First-principles data

| formula | space group | functional | remark | formation energy per atom [eV/atom] |
|---|---|---|---|---|
| C4H4O2 | P2_1, no. 4 | r2SCAN+D3(BJ) | - | -0.3 |
| CrNi6Sn | P4/mmm | MACE-MPA-0 (machine-learned potential) | - | -0.1 |
| TaMo2Si2C5 | P3m1, no. 156 | r²SCAN | - | 0.2 |
| MgAgAs-type ErPdSb | - | r²SCAN | - | -1.3 |
| Ni5Ge | Cmmm, no. 65 | r²SCAN | doubtful: it includes the strain energy of another functional's geometry | -0.1 |
| TaAgZn6 | P4/mmm, no. 123 | HSE06 | doubtful: it includes the strain energy of another functional's geometry | 0.0 |
| AsSb | P2_1/m, no. 11 | HSE06+D3(BJ) | doubtful: it includes the strain energy of another functional's geometry | 0.2 |
| Mg2BeCd2HgTe6 | Pm, no. 6 | r²SCAN | - | -0.6 |
| Cu4CoSn2S7 | C2, no. 5 | optB86b-vdW | not the ground state; doubtful: it includes the strain energy of another functional's geometry | -0.4 |
| C2P2Te3 | Pnma, no. 62 | r2SCAN+rVV10 | - | 0.9 |
| Rh3Ni4 | C2/m, no. 12 | LDA | doubtful: it includes the strain energy of another functional's geometry | 0.1 |
| WCrFe | Imma | r²SCAN | - | 0.3 |
| Ti2Sb | Pnma | r²SCAN | - | -0.5 |
| SrSnS3 | Cmcm, no. 63 | PET-MAD-S 1.6 (machine-learned potential) | - | -1.3 |
| Ga4Al3SbAs6 | R3m, no. 160 | LDA | doubtful: it includes the strain energy of another functional's geometry | -0.3 |
| Ba2PbTeO6 | C2/m, no. 12 | HSE06 | - | -2.0 |
| MgHg3Se3Te | P3m1, no. 156 | r²SCAN | - | -0.5 |
| Sr4PSbICl | P1, no. 1 | SG4 | doubtful: it includes the strain energy of another functional's geometry | -1.4 |
| NaIF6 | R-3m, no. 166 | PET-MAD-S 1.6 (machine-learned potential) | - | -1.9 |
| NaCaScF6 | P3, no. 143 | PBEsol | - | -3.7 |
| Sr3SiH2 | Cmcm, no. 63 | PBEsol | - | -0.4 |
| Tl2SnCl6 | Fm-3m, no. 225 | PBEsol | - | -1.1 |
| YTaN2O | P3221 | MACE-MPA-0 (machine-learned potential) | - | -1.9 |
| MgHfO3 | R-3 | HSE06 | doubtful: it includes the strain energy of another functional's geometry | -3.3 |
| Y5PAs4 | Immm, no. 71 | PET-MAD-S 1.6 (machine-learned potential) | - | -1.8 |
| Mg2CdGeO4 | Cm, no. 8 | PBEsol+D3(BJ) | doubtful: it includes the strain energy of another functional's geometry | -1.7 |
| TaRuFeIn | F-43m, no. 216 | MACE-MPA-0 (machine-learned potential) | - | -0.1 |
| CaSn2Se3 | P-3m1 | r²SCAN | - | -1.0 |
| Ta3C2 | Cmcm | r²SCAN | doubtful: it includes the strain energy of another functional's geometry | -0.5 |
| MnFe2PdPt2 | P4mm, no. 99 | r2SCAN-L | not the ground state; doubtful: it includes the strain energy of another functional's geometry | -0.2 |
| NiMo | Pm-3m | r²SCAN | - | 0.3 |
| SnSO3 | P2_1/m, no. 11 | LDA | - | -1.6 |